Calculated properties

r2SCAN molecular dynamics gives the recoil ejection of HfF from the surface of reconstructed clean monoclinic HfO₂(001) after O → 2 F replacement at a density of 11.4 per nm² (kick away from the surface along its normal, on HfF as a whole incl. bridging ligands, 3 Hf-O, 3 Hf-F and 1 F-Hf anchoring bonds, Hf 1.41 Å below the topmost atom, 1.06 nm² cell, 0 K) (remark: not checked against measurements; may be off, as the trajectory didn't conserve energy well) a kinetic energy left in the outward centre-of-mass motion of HfF₄ once free of the surface, estimated for a recoil of 22.13 eV of 1.13 eV.